Computed values

formula & space group & theory & pressure dependence of the mean index of refraction d⟨n⟩/dP [10⁻³ per GPa] & maximum M2 (longitudinal acoustic mode) [10⁻¹⁵ s³/kg] & maximum n⁷p²/(ρv) for Brillouin scattering [10⁻⁹ m² s/kg] \\
\hline
C₂NS₂Cl₃ & P1̄ & r2SCAN+D4 & 103.13 & 280.91 & 3521.8 \\